Formula  System  Theory  Remark  Isotropic ¹H hyperfine coupling [MHz]  Principal ¹H hyperfine value (smallest in size) [MHz]  Principal ¹H hyperfine value (middle in size) [MHz]  Principal ¹H hyperfine value (largest in size) [MHz]
amorphous InGaZnO4 generated with a cooling rate of 270 K/ps  H atom (neighbours In at 1.88 Å (which has 5 O), Ga at 2.08 Å (3 O), In at 2.32 Å (3 O); nearest O at 2.72 and 2.74 Å) at an O vacancy holding one H (charge 0; as H on metal; the missing O was bonded to 2 In and 1 Ga; nearest metals In at 2.0 Å, In at 2.1 Å, Ga at 2.2 Å, Ga at 3.4 Å and In at 3.5 Å)  HSE06 on r²SCAN geometries  not checked against measurements; a learned potential made the glass; the structure isn't a minimum in HSE06; this form is never the stable one in HSE06  173  166  166  187